DFT results

| compound | space group | method | result |
|---|---|---|---|
| PaBr11 | P-1 | r2SCAN+rVV10 | electron effective mass along a direction 20° from [10−1] 3.6 m_0; electron effective mass along a direction 3° from [1−11] 23 m_0 |
| FeS2 | C2/m | r²SCAN | electron effective mass mn* (density of states) 1.6 m_0; 300 K effective density of conduction-band states NC 4.9e+19 cm⁻³; energy separation between the two lowest conduction bands 0.48 eV; hole eff. mass 1.3 m_0; valence band DOS mass 1.6 m_0; Nv at room temperature 5.1e+19 cm⁻³ |